Calculated properties

tetragonal WRu2Pt (space group P4/mmm) | r²SCAN | ρ(300 K) 10.9 uOhm cm